DFT results

compound	space group	case	theory	plasma energy of the free electrons [eV]
NbBaS3	P63/mmc	-	r²SCAN+rVV10, from the optical spectrum	2.24
HfSiTe	P4/nmm	-	r²SCAN, from the optical spectrum	3.69
Cd2PdLi	Fm-3m	-	r²SCAN, from the optical spectrum	8.04
Pd5HgSe	P4/mmm	-	r²SCAN, from the optical spectrum	2.96
ZrCaS2	R-3m	-	r²SCAN, from the optical spectrum	4.79
Ca2Pt2Al	C2/c	wavelength: 633, thickness: 10	PBEsol, from the optical spectrum	2.65
Ga5NiSc	P4/mmm	-	r²SCAN, from the optical spectrum	5.74
Ta4N5	I4/m	-	r²SCAN, from the optical spectrum	5.39
ThBa2S3	P-3m1	wavelength: 633, thickness: 200	PBEsol, from the optical spectrum	2.30
NaSrBiI2	P4/nmm	-	r²SCAN, from the optical spectrum	3.96
BeOs3Y2	R-3m	wavelength: 450, thickness: 10	PBEsol, from the optical spectrum	3.96
TiNbB2F2	P3m1	-	r²SCAN+rVV10, from the optical spectrum	4.38